Computed values

| formula | symmetry | system | functional | Bader charge of Mn at the site nearest the fault plane [e] | nearest-neighbour distance of Mn at the site closest to the fault plane [Å] | net atomic charge of Mn from Bader analysis, far from the fault [e] | shortest interatomic distance to Mn at a site far from the fault [Å] | defect relaxation volume away from the fault, in the bulk-like region [Å³] |
|---|---|---|---|---|---|---|---|---|
| Pt | No. 225 | Mn substituting for Pt at the unstable stacking fault for 1/6[11-2] slip on (111) | r2SCAN | 1.13 | 2.743 | 1.13 | 2.752 | -1.1 |